Within r2SCAN+rVV10, single-layer WSSe (S side down) contacted by AuIn$_{2}$ (111) is found to have a rigid work of separation of 0.446 J m-2, an interfacial spacing of 2.78 Å, a contact work function of 4.21 eV and a VL shift on addition of the two-dimensional layer of -0.430 eV. single-layer GeSe contacted by Pt$_{3}$Sn (111) was studied in r2SCAN+rVV10 (remark: the sheet didn't stay whole), where its rigid work of separation equals 1.92 J m-2, its interfacial spacing equals 2.59 Å, its contact work function equals 5.25 eV and its VL shift on addition of the two-dimensional layer equals -0.464 eV. Pnnm In$_{4}$Se$_{3}$ (010) deposited on P6$_{3}$/mmc SrCuAs (10-10) was studied in r2SCAN+rVV10, where its interfacial work of separation equals 0.469 J m-2, its closest atomic contact across the interface equals 2.54 Å and its dipole potential step across the interface equals 0.443 eV. Fm-3m Ni (111) deposited on R-3c Al$_{2}$O$_{3}$ (0001) was studied in r2SCAN+rVV10 (remark: this method failed a lab check: work of separation), where its interfacial work of separation equals 1.21 J m-2.